Cu as an interstitial at the interface of Si0.75Ge0.25 on Si(001), 1.69×10¹⁴ per cm² by HSE06 (remark: the alloy is an ordered stand-in) → segregation energy (from the interior of Si) -0.02 eV, segregation energy (from the interior of Si0.75Ge0.25) -0.07 eV, partition energy (inside Si0.75Ge0.25 less inside Si) 0.05 eV